Computed values

At the PBEsol level, Fe4TiSc (F-43m, cubic) (remark: doubtful) shows a mean atomic volume of 12.8 Å³/atom.